Computed values

At the DFT (PBEsol) level, Ti₇N₈ (space group P-43m, no. 215) shows an average volume per atom of 9.8 Å^3/atom.